cubic LaAlO₃(110) (distorted by relaxation)/fcc Cu(111) interface; r2SCAN+rVV10 (remark: this method missed its lab check); cross-plane DC dielectric constant of the film: 29.7
tetragonal HfSiS(001) on tetragonal AgGaS₂(103); r2SCAN+rVV10 with HSE06 band edges (remark: this method failed a lab check: a barrier's change between two metals on one substrate); barrier height ΦBn: 0.31 eV; barrier height ΦBp: 1.96 eV
HfIr₃/Si(111) interface; r2SCAN; specific interfacial energy: -0.10 J/m^2
Pm-3m TbMg(110) on Im-3m Li(110); r2SCAN+rVV10; interfacial work of separation: 1.37 J/m^2; minimum interfacial distance: 2.81 Å; contact potential Vc: 0.43 eV